With r2SCAN+rVV10, we obtain for a neutral vacancy on the C sublattice (V_C) in trigonal Na2PtC2 (P-3m1, trigonal) (30-atom cell, from the pure elements) a defect formation energy of 4.03 eV. Calculations on neutral antisite As on the Al sublattice (As_Al) (next to 3 As and 1 Sb) in monoclinic Al5PAs2Sb2 (Cm, monoclinic) (30-atom cell, from the pure elements) with PET-OMAD-S (machine-learned potential) yield a defect formation energy of 1.86 eV. Calculations on a neutral vacancy on the Fe sublattice (V_Fe) in hexagonal BaFe2Al9 (P6/mmm, hexagonal) (24-atom cell, from the pure elements) with r2SCAN yield a defect formation energy of 1.14 eV. Calculations on a neutral Zn vacancy in Y3TlZnP4 (P-43m) (36-atom cell, from the pure elements) with MACE-MPA-0 (machine-learned potential) yield a defect formation energy of 1.28 eV. With vdW-DF-cx, we obtain for a neutral O vacancy (site 2 of 3) in Cd3Zn2O5 (R-3m) (30-atom cell, from the pure elements) (remark: doubtful: it includes the strain energy of another functional's geometry) a defect formation energy of 4.01 eV. Calculations on neutral antisite Se on the Pb sublattice (Se_Pb) (site 3 of 3) in triclinic PbSnSe2 (P1, triclinic) (24-atom cell, from the pure elements) with PBEsol yield a defect formation energy of 2.10 eV. With r2SCAN, we obtain for the neutral Cu interstitial (Cu_i) in monoclinic ScGaO3 (Cm, monoclinic) (30-atom cell, from the pure elements) (remark: doubtful: it includes the strain energy of another functional's geometry) a defect formation energy of 3.03 eV. With PBE, we obtain for a neutral vacancy on the Sn sublattice (V_Sn) in hexagonal Zr5CuSn3 (P63/mcm, hexagonal) (36-atom cell, from the pure elements) a defect formation energy of 3.81 eV.